Calculated properties

[HSE06] BaCaZnIn [F-43m]: computed electronic band gap = 0.00 eV
[HSE06] tetragonal Hf5Fe4Al(110) slab [P4/mmm], thickness t = 8.8 Å (remark: doubtful: it includes the strain energy of another functional's geometry): specific surface energy = 1.92 J m⁻²